First-principles data

With RPBE at r2SCAN's lattice, we obtain for a nearest-neighbor N_O–Ga_Zr pair in baddeleyite (ZrO2) (charge state +4, 3-fold coordinated O site, C1 symmetry) (remark: the structure may be metastable in r2SCAN) a mean N–O distance (defect N to 2 O neighbours) of 1.255 angstrom.